Simulation summary

rev-vdW-DF2//r²SCAN+rVV10 predicts that the reaction NH3(g) + CH3* → NH2* + CH4(g) (exchange with a surface group; the molecule's H atom bonds to the surface group's C atom, and the rest of the molecule stays on the surface) at a surface Ga atom on otherwise clean GaN(10-10), strained by +3.0% in its plane (a neighbouring N bears H, 1.40 nm² cell) (remark: not checked against measurements) has an activation barrier (from the adsorbed state) of 1.55 eV, a transition-state energy (relative to the separated reactants) of 0.12 eV, a reverse barrier (from the adsorbed products) of 0.27 eV and an overall barrier (largest rise from any state to a later one, desorption included) of 1.55 eV.